Computed values

Within r²SCAN, Mn on La's site in hexagonal La2O3 [P-3m1] (net spin 1 μB at charge +3 and 2 μB at charge +2) (remark: the spin is unsure; may be a broken-symmetry spin state; one charge would lose its carrier to a band; such values missed their lab check) is found to have an effective phonon energy (charge +3, along the +3/+2 configuration coordinate) of 16 meV, a relaxation energy (charge +2, from the geometry of charge +3) of 0.65 eV, a Huang Rhys factor (charge +2, from the geometry of charge +3) of 19, an effective phonon energy (charge +2, along the +3/+2 configuration coordinate) of 23 meV and an emission width at 0 K (electron capture at charge +3) of 0.41 eV.
Within r²SCAN molecular dynamics, a primary knock-on silicon atom in Si [Fd-3m] (bonded to 4 Si, 144-atom cell at 0 K, kicked along [1 0.31 -0.38], 56° from pointing at a bonded neighbour, on a line that passes 0.2 Å from the Si atom 4.5 Å ahead, one trajectory after a recoil of 17.2 eV) is found to have a potential energy over the perfect crystal's (at 4.17 fs) of 1.13 eV, a potential energy over the perfect crystal's (at 5.24 fs) of 1.66 eV, a potential energy over the perfect crystal's (at 7.44 fs) of 2.76 eV, a potential energy over the perfect crystal's (at 10.91 fs) of 4.10 eV, a potential energy over the perfect crystal's (at 17.07 fs) of 5.13 eV and a potential energy over the perfect crystal's (at 25.06 fs) of 7.56 eV.
Within PBEsol on r²SCAN geometries, Ta on Ni's site at the antiphase boundary on (110) in NiAl [Pm-3m] (with a shift of 1/2[1-11], after sliding sideways from the ideal structure) (remark: not checked against measurements) is found to have a segregation energy (on the site nearest the fault plane, negative if bound) of -0.677 eV.
B2 RuGa ((001) top surface, current along [100], single crystal with fully diffuse surfaces) was studied in r²SCAN + a Boltzmann size-effect model (remark: not checked against measurements; its bulk resistivity comes from a calculation that missed its lab check), where its thin-film resistivity at 295 K (5 nm thick) equals 14.9 μΩ cm, its thin-film resistivity at 295 K (10 nm thick) equals 12.5 μΩ cm and its thin-film resistivity at 295 K (20 nm thick) equals 11.4 μΩ cm.
Within ωB97M-V//r²SCAN+rVV10 with a CCSD(T) cluster correction, the reaction O-H* + O-BCl2* → (O)2BCl* + HCl (later ligand exchange; following O-H* + BCl3 → O-BCl2* + HCl; the grafted B is bonded to one O of the surface) on hydroxylated α-cristobalite SiO2(101) with 4.9 single silanols per nm² (1.63 nm² cell) (remark: not checked against measurements) is found to have a reaction energy (to the separated products) of 0.44 eV, a reaction energy (to the adsorbed products, before desorption) of 0.10 eV and a desorption energy of the gaseous product of 0.34 eV.
Within r²SCAN on HSE06 geometries, a vacancy of In in InGaZnO4 [P2/m] (Ga and Zn ordered in rows, charge -1, spin 1, on the In site with 6 O at a mean 2.19 Å, about C2h symmetry, nucleus: Ga with 5 O at 1.87 to 2.17 Å, 4.8 Å from the atom with the most spin, mean of 4 alike) (remark: this charge is never the stable one; the isotropic part lacks core polarization; in a test radical the isotropic part was over 25% off the all-electron value) is found to have an isotropic ⁶⁹Ga hyperfine coupling a of -3.76 MHz and an axial ⁶⁹Ga hyperfine coupling b (A∥ = a + 2b) of 0.15 MHz.
the gas-phase dissociation SiCpH⁺ → SiCp⁺ + H was studied in ωB97M-V//ωB97X-D3(BJ) (remark: not checked against measurements), where its dissociation energy at 0 K equals 0.51 eV.
The removal of one surface atom as CF2(g) on clean C(100)-(2×1) surface of diamond, with symmetric dimers, after uptake of 2.0 F atoms/nm² (1.01 nm² cell) was studied in HSE06//r²SCAN+rVV10 (remark: not checked against measurements; an upper bound; r2SCAN+rVV10's magnetism here may be an artefact), where its removal energy (at the easiest site found, with any ligands taken from the surface) equals 8.44 eV.
Within r²SCAN-D4//ωB97X-D3(BJ), the gas-phase dissociative electron attachment e⁻ + RuF(NH2) → RuF + NH2⁻ (remark: not checked against measurements) is found to have a thermochemical threshold energy at 0 K of 2.94 eV.
Within LC-ωPBE-D3(BJ)/SMD//B3LYP-D4, the breaking of the Si–H bond in SiH3-H by aqueous OH⁻ (3 further explicit waters, etchant at 1 mol/L, associative path) (remark: this method missed its lab check) is found to have a Gibbs energy of the product complex relative to the separated reactants (25 °C) of -63.1 kJ/mol.
polar orthorhombic (Pca21) HfO2 with Si on 3.12% of the cation sites (stress-free, one quasi-random Hf31SiO64 cell) was studied in r²SCAN (remark: not checked against measurements), where its lattice constant a equals 5.266 Å, its lattice constant b equals 5.016 Å and its lattice constant c equals 5.046 Å.
an isolated He⁰–Cu⁰ atom pair (lowest electronic state found, relative to the separate atoms) was studied in scalar-relativistic MP2 (remark: not checked against measurements), where its interaction energy (0.05 Å apart) equals 11416.9 eV, its interaction energy (0.07 Å apart) equals 7175.3 eV, its interaction energy (0.1 Å apart) equals 4217.0 eV, its interaction energy (0.125 Å apart) equals 2955.8 eV, its interaction energy (0.15 Å apart) equals 2169.8 eV and its interaction energy (0.2 Å apart) equals 1259.9 eV.
Within ωB97M-V//ωB97X-D3(BJ), the gas-phase dissociative electron attachment e⁻ + Ru(allyl)Cl(CO)3 → RuCl(CO)3⁻ + allyl (remark: not checked against measurements) is found to have a thermochemical threshold energy at 0 K of 0.00 eV.
gaseous NO3⁻ (singlet, anion of: the neutral radical of the nitrato ligand) was studied in ωB97X-D3(BJ), where its harmonic wavenumber (mode 1 of 6 in ascending order) equals 727 cm-1, its harmonic wavenumber (mode 2 of 6 in ascending order) equals 727 cm-1, its harmonic wavenumber (mode 3 of 6 in ascending order) equals 872 cm-1, its harmonic wavenumber (mode 4 of 6 in ascending order) equals 1118 cm-1, its harmonic wavenumber (mode 5 of 6 in ascending order) equals 1447 cm-1 and its harmonic wavenumber (mode 6 of 6 in ascending order) equals 1447 cm-1.
substitutional Cl at the O site in a-InGaZnO with In:Ga:Zn = 2:1:1 (charge +1, as a chloride ion, with Cl bonded to In at 2.43 Å, In at 2.51 Å, In at 2.98 Å) was studied in r²SCAN (remark: a learned potential made the glass), where its highest harmonic wavenumber of the defect's atoms, with the host held equals 358 cm-1 and its Bader charge of that Cl equals -0.66 e.
the decomposition of surface-bound CHCHCHC to surface-bound CCHCHC and hydrogen adatom on Ir(211) was studied in rev-vdW-DF2 (remark: not checked against measurements), where its reaction energy (each species adsorbed separately) equals -0.09 eV.
Within PBE0-D3(BJ)//ωB97X-D3(BJ), the gas-phase dissociative electron attachment e⁻ + InF3(SMe2) → InF2(SMe2)⁻ + F (remark: not checked against measurements) is found to have a thermochemical threshold energy at 0 K of 2.04 eV.
Within r²SCAN+rVV10, the reaction C3H9OSi* + H2 → C3H10OSi + H* at a full inhibitor layer of (dimethylamino)trimethylsilane (bound by SiMe3(NMe2) + H* → SiC3H9* + C2H7N; 2.5 per nm²) on a-HfO2 slab with 6.7 surface OH per nm² (1.19 nm² cell) (remark: one patch of a glass that a learned potential made) is found to have a Bader charge of the reacting Hf atom at the transition state of 2.70 e and a Bader charge of the reacting O atom at the transition state of -1.48 e.
Within r²SCAN with semicore states, a Zn atom (bonded to 5 O at 1.96 to 2.16 Å) in amorphous 2:1:3 indium-gallium-zinc oxide (defect-free, quenched sample 2) (remark: such values missed their lab check; a learned potential made the glass) is found to have a quadrupole coupling C_Q of ⁶⁷Zn of 31.7 MHz.
Within optB88-vdW//rev-vdW-DF2, Al(CH3)Cl2(a) → AlCl2(a) + CH3(a) on the ruthenium (0001) surface (remark: the same calculation in rev-vdW-DF2 missed its lab check; a bond is so stretched that an adsorbate may be little more than its pieces; no saddle, as the path falls straight to the products) is found to have an energy of the proposed path's top above the adsorbed reactant of 0.23 eV.
Within HSE06, a nearest-neighbor B_{C}–F_{C} pair in 4H-SiC (in its lowest form at each charge) (remark: not checked against measurements) is found to have a lowest principal value of the elastic dipole (positive if it expands the crystal) (charge +2, Fermi level at the valence band top) of 4.0 eV, a middle principal value of the elastic dipole (positive if it expands the crystal) (charge +2, Fermi level at the valence band top) of 17.1 eV and a highest principal value of the elastic dipole (positive if it expands the crystal) (charge +2, Fermi level at the valence band top) of 18.9 eV.
An O atom (bonded to 1 In and 3 Zn at 2.00 to 2.11 Å) in amorphous 4:2:3 indium-gallium-zinc oxide (defect-free, quenched sample 4) was studied in r²SCAN (remark: such values missed their lab check; a learned potential made the glass), where its quadrupole coupling C_Q of ¹⁷O equals -3.30 MHz and its field-gradient asymmetry η equals 0.48.
Within rev-vdW-DF2//r²SCAN+rVV10, Te(SiMe3)2 adsorbed on hydroxylated α-Al2O3(0001), with 15.3 bridging OH per nm² (coverage 0.73 per nm², intact) (remark: not checked against measurements) is found to have an adsorption energy (negative if bound) of -0.81 eV.
Au1 Ga2 [Fm-3m] was studied in PBEsol (remark: not checked against measurements), where its squared Drude plasma energy equals 58.2 eV².